Simulation summary

[r²SCAN] Rh4IrAl5 (space group P4/mmm): bare intraband plasma frequency ħω_p = 4.47 eV, minimum unscreened plasma energy over polarizations = 4.25 eV, lowest plasmon excitation energy = 20.05 eV, absorptance averaged over the solar spectrum in the opaque limit = 48 %, visible light transmittance of a 10 nm film = 33 %, width of the energy range where the principal components of Re ε differ in sign = 0.00 eV
[r²SCAN+U+rVV10] Ga2VBr2Cl6 (space group P-3): m_e* in the ab plane = 10 mₑ, electron m* (∥ c) = 21 mₑ
[r²SCAN+rVV10] SrLaI2Br2 (space group C2/c): La 5d electron count per atom (filled states) = 2.0, mean energy of the filled lanthanum 5d states measured from the Fermi level = -3.96 eV, La 4f electron count per atom (filled states) = 0.2, mean energy of the filled lanthanum 4f states measured from the Fermi level = -2.89 eV, I 5p electron count per atom (filled states) = 5.5, mean energy of the filled iodine 5p states measured from the Fermi level = -5.09 eV
[r²SCAN] Bi14O16(SeO4)5 (space group C2): O 2p electron count per atom (filled states) = 4.9, centre of gravity of the occupied O 2p states with respect to the top of the valence band = -2.55 eV
[r²SCAN] KNa2HfF8 (space group P2/m): electron band mass = 30.00 mₑ
[r²SCAN] LaPt2In (space group P63/mmc): bare intraband plasma frequency ħω_p = 4.65 eV, minimum unscreened plasma energy over polarizations = 3.89 eV, lowest plasmon excitation energy = 12.08 eV, −Re(ε)/Im(ε) at a wavelength of 633 nm = 0.39, absorptance averaged over the solar spectrum in the opaque limit = 40 %, visible light transmittance of a 10 nm film = 39 %
[r²SCAN] gallium antimonate (space group I41md): hole effective mass in the ab plane = 1.4 mₑ, c-axis hole mass m_h,c = 2.1 mₑ
[r²SCAN] NaLi2IrCl6 (space group R3): E(VB) − E(VB−1) = 0.02 eV
[r²SCAN+rVV10] OsSe2Cl12 (space group Fdd2): maximum sphere-projected spin moment = 1.15 μB, average spin splitting in the highest 1 eV of occupied states = 0.031 eV, splitting between spin-up and spin-down bands averaged over the bottom 1 eV of empty states = 0.018 eV, total energy of the lowest non-AM ordering minus that of the lowest AM ordering = -0.1 meV per magnetic atom
[r²SCAN] Nb2VIn (space group P4/mmm): nearest-neighbour Nb–V distance = 2.72 Å, nearest-neighbour Nb–In distance = 2.98 Å
[r²SCAN+rVV10] C8H7NdO9 (space group P-1): electron effective mass for density of states calculations = 3.5 mₑ, conduction-band effective DOS at room temperature = 1.6e+20 per cm³, CB1–CB2 separation = 0.08 eV, hole eff. mass = 3.3 mₑ, hole DOS effective mass = 6.6 mₑ, hole effective density of states (Nv) at room temperature = 4.3e+20 per cm³
[r²SCAN+rVV10] NH4In(C2O4)2·2H2O (space group P6222): nearest-neighbour H–O distance = 0.97 Å, nearest-neighbour N–H distance = 1.03 Å, nearest-neighbour C–O distance = 1.25 Å, nearest-neighbour In–O distance = 2.19 Å